Mg$_3$ZnO$_4$ (Pm$\bar{3}$m, cubic), applied [001]–[110] shear of +1.2% by r²SCAN => calculated band gap 3.05 eV
NaSb (F$\bar{4}$3m, cubic) by PBE+D3(BJ) => density of states within about 0.2 eV of the Fermi level 1.797 states/eV per atom, mean Fermi velocity 3.291 10⁵ m/s
Al$_4$S$_3$Se$_3$ (P2/m, monoclinic) by PET-OMAD-S+D3(BJ) (machine-learned potential) => formation energy -0.96 eV/atom
CoPd (P3m1, trigonal), +2% (11$\bar{2}$0) biaxial strain, out-of-plane dimension fixed by SevenNet-0 (machine-learned potential) => energy relative to the unstrained cell 11.45 meV/atom, mean in-plane stress, positive in tension 6.416 GPa
NbWMoSi$_6$ (Fmm2, orthorhombic), (001) plane strained biaxially by -1.2% by revTPSS => density of states within about 0.2 eV of the Fermi level 0.276 states/eV per atom
berthierite (FeSb$_2$S$_4$) (Pnma, orthorhombic), under an applied pressure of 8 GPa by GGA-PBEsol (remark: doubtful: the gap is so narrow that the bands may be crossed or inverted) => calculated band gap 0.12 eV
NaLiAl$_2$Se$_4$ (P4/mmm, tetragonal) by GGA-PBE => elastic constant C33 140.7 GPa, elastic constant C44 27.19 GPa
TiGa$_2$ (P6/mmm, hexagonal) by PET-OMat-S (machine-learned potential) => volume 16.0 Å³/atom
CuZn$_5$O$_6$ (Cm, monoclinic) by GGA-PBE => magnetic moment 0.08 μB/atom
WVO$_4$ (Cmmm, orthorhombic) by revPBE => formation energy -2.13 eV/atom
Ge$_5$SiN$_8$ (Pm, monoclinic) by GGA-PBE => calculated band gap 2.03 eV
HfW$_3$C$_2$ (P6$_3$/mmc, hexagonal) by WC => volume 13.2 Å³/atom